First-principles data

low-density amorphous structure of InGaZnO4 at 5.53 grams per cubic centimetre, H that isn't a hydroxyl's at an O vacancy holding one H (charge 0; with one electron trapped on metals)
functional: LAK on r2SCAN geometries
remark: not checked against measurements; a learned potential made the glass; such forms are almost never the stable ones; some sites may ionize in a larger cell
isotropic ¹H hyperfine coupling (mean over the 3 sites where it's bonded to 1 In and 1 Zn): 89 MHz